[r²SCAN] Ta2VRu5 [Pbam]: E_form = -0.39 eV/atom
[HSEsol] AuAlClBr3, S_Br (site 2 of 3) in a sheet, 1 in 18 (remark: doubtful): ionisation energy = 7.51 eV
[r²SCAN] Ti-Nb-Mo compound Ti2NbMo3 [No. 5], Fe_Mo (next to 6 Mo, 4 Nb and 4 Ti), 1 in 12: ΔE_sub = 0.80 eV
[PBEsol] AlB2 [P6/mmm], Ir substituting for Al, 1 in 24: DOS within ~0.4 eV of E_F = 0.140 states/eV per atom
[PET-OMat-S (machine-learned potential)] Ca-Mg-La compound CaMg4La5 [No. 123]: mean atomic volume = 33.0 Å³/atom
[PBEsol] ZrRuAl [Cmcm], neutral Ru vacancy, 36-atom cell: DOS within ~0.4 eV of E_F = 0.631 states/eV per atom
[rMS-RPBEl] K4H3F [No. 139], (100) face, 13.7 Å film: ionisation energy = 3.77 eV
[GAM] Hf7TaC6N2 [Cm]: DOS within ~0.4 eV of E_F = 0.215 states/eV per atom
[PBEsol] Mg-Y-Ir-Zn compound Mg3Y3IrZn2 [No. 157], Zn_Y⁰, 27-atom cell: DOS within ~0.4 eV of E_F = 0.830 states/eV per atom
[WC] NiAs-type aluminum arsenide [No. 194], Pb_Al, 1 in 18: DOS within ~0.4 eV of E_F = 0.243 states/eV per atom
[PBEsol] copper chromium selenide Cu4CrSe4 [No. 121], Cu_Cr⁰, 36-atom cell: DOS within ~0.4 eV of E_F = 0.471 states/eV per atom, spin polarization near E_F = 53.07 %, total magnetization of the cell = 4.254 μB, largest atomic spin magnetic moment = 2.068 μB
[LDA] WMoC [P-3m1]: DOS within ~0.4 eV of E_F = 0.502 states/eV per atom
[HSE06] Rh-In-Sn compound Rh2InSn [No. 139], (100) face, 4.4 Å film (remark: doubtful: it includes the strain energy of another functional's geometry): surface energy γ = 1.20 J/m2
[PBEsol] Cr-Ru-Co compound CrRu2Co [No. 123], Ru_Co⁰, 32-atom cell: DOS within ~0.4 eV of E_F = 1.124 states/eV per atom, spin polarization near E_F = 7.91 %, largest atomic spin magnetic moment = 0.334 μB
[r2SCAN+rVV10] Nb-Ir-Ni compound NbIrNi4 [No. 216], V_Nb⁰, 24-atom cell: DOS within ~0.4 eV of E_F = 1.097 states/eV per atom, spin polarization near E_F = -39.19 %, total magnetization of the cell = 8.066 μB, largest atomic spin magnetic moment = 0.524 μB
[r²SCAN] MoNi2Al [P4/mmm], (110) surface, 7.6 Å film: surface energy γ = 2.24 J/m2